Calculated properties

Formula & Symmetry & Case & Functional & Remark & Result \\
\hline
pristine copper (100) substrate & - & O atom (bonded to 2 H, and to Cu of the surface) of intact adsorbed H2O, coverage = 0.99/nm2 & PBEsol ΔSCF on r²SCAN+rVV10 geometries & not checked against measurements & core-level O 1s binding-energy shift (relative to O bonded to 2 H in gaseous H2O, after adding the adsorbate-free surface's work function) -1.98 eV \\
pristine Mo(110) slab & - & band of the C-H stretch of CH3 bonded to Mo and Si (the 2nd highest in wavenumber of 3 such; one mode per cell) at the reacting site after the step SiHMe3 → SiMe3* + H*, 1.1 nm² supercell & rev-vdW-DF2 & not checked against measurements; the product may have lower forms & infrared intensity (per cell, field normal to the surface) 0.4 km/mol \\
nickel monoaluminide & Pm-3m, #221 & randomly distributed substitutional In on Al sites, concentration 50% on the aluminum sublattice, 25.0 per 100 sites overall & PBEsol & - & density of states at the Fermi level 0.41 states/(eV atom) \\
Si(001)-2×1 with all other surface sites capped by H & - & band of the wag of GeH2 bonded to two Ge (one mode per cell) at the reacting site after the step Ge2H6(g) → Ge2H5* + H* (at the two atoms of one dimer (bare Ge and bare Ge)), 2.4 nm² supercell & rev-vdW-DF2 & the product may have lower forms & harmonic wavenumber 582 cm-1 \\
wurtzite gallium nitride & - & N–Sc complex (N$_{\mathrm{i}}$–Sc$_{\mathrm{Ga}}$), lowest formation energy configuration for each q & DD-r²SCAN & not checked against measurements & relaxation volume (charge 0) 15.7 Å³; slope of the formation energy with tensile biaxial strain in the (001) plane (charge 0) -400 meV/%; slope of the formation energy with tensile strain under uniaxial stress along [100] (charge 0, minimum over orientations) -171 meV/%; slope of the formation energy with tensile strain under uniaxial stress along [100] (charge 0, maximum over orientations) -64 meV/% \\
reaction Ru(chd)(CO)3(g) + 4/3 O3(g) → Ru(s) + C6H6(g) + 3 CO2(g) + H2O(g) & - & chd: 1,3-cyclohexadiene & ωB97M(2) with measured sublimation enthalpies & the same calculation in ωB97M-V missed its lab check & reaction enthalpy at 298 K -11.65 eV \\
B-substituted Si dangling-bond site (two Si and one O back-bonds) near the HfSiO$_4$/Si(001) interface & - & at a depth of 0.7 Å in Si, measured from interface 1 between its upper (001) face and HfSiO$_4$ & TASK & one site in one model; a metastable level in HSE06; a nearby site is lower; a lower state of another sort isn't counted; includes a wider rearrangement of the stack; the carrier is trapped on other atoms nearby; the same calculation in HSE06 missed its lab check & transition level above valence band of Si (+1/0) 0.44 eV \\
α-aluminum oxide & - & Li on the Al site (Li$_{\mathrm{Al}}$), charge -1, spin 1/2, about C1 symmetry, nucleus: Al with 6 O at 1.86 to 1.95 Å, 1.92 Å from the atom with the most spin & DD-PBE0 on HSE06 geometries & - & quadrupole coupling eQVzz/h of ²⁷Al 5.04 MHz; net spin on the atom (in its Voronoi cell) -0.006 electrons \\
Ge(100)-(2×1), with one SH and one H on each dimer, and every SH on the same side of the row & - & Cl atom (in Cl3Hf; bonded to Hf; Cl-Hf 2.30 Å) of the adsorbed product of the step S-H* + HfCl4 → S-HfCl3* + HCl, coverage 0.78 per nm² & r²SCAN on r²SCAN+rVV10 geometries & the product may have lower forms & Bader charge of Cl (ground state) -0.57 e; Bader charge of Cl (with the core hole, counting its charge) 0.12 e; adsorbate's gain of Bader electrons with the core hole (which overstates the charge transfer) 0.27 \\
amorphous In-Ga oxide (In:Ga = 1:2) & - & O atom (of a hydroxyl; neighbours Ga at 1.88 Å (which has 5 O), Ga at 1.88 Å (5 O); H at 0.977 Å; 0.98 Å from the defect) at interstitial H (charge -1; as a hydroxyl; nearest metals Ga at 2.4 Å, Ga at 2.4 Å, Ga at 2.5 Å, In at 2.6 Å and Ga at 3.1 Å) & r²SCAN & not checked against measurements; a learned potential made the glass; metals trap two of the electrons, and in HSE06 such forms are almost never as stable as charge +1; includes a lasting rearrangement of the glass; without the cell's charged background, about 0.2 eV higher per unit of positive charge; with the core hole its sign may differ & initial-state O 1s binding-energy shift (relative to its element's mean in the defect-free film) 0.09 eV; initial-state O 1s binding-energy shift (relative to the same atom without the defect) -0.52 eV \\
RuSi & Pm-3m & Ca on Ru's site, rich limits set by the pure elements or spontaneous vacancies, ignoring other compounds & optB86b-vdW on r²SCAN geometries & not checked against measurements; may not be converged with the cell's size & solution energy (Ru-rich, Ca from bulk Ca) 3.07 eV; solution energy (Si-rich, Ca from bulk Ca) 2.46 eV \\
bare Al(111) & - & ordered monolayer of the thiol C4H10S (R-SH → RS* + ½ H2, R = butyl), 4.15 molecules per nm², 2 per cell & rev-vdW-DF2 & - & number of gauche bonds in the tails 0 per cell; mean number of bonds to the surface 2 per molecule; mean bond length from the molecule's S to the surface's Al 2.46 Å \\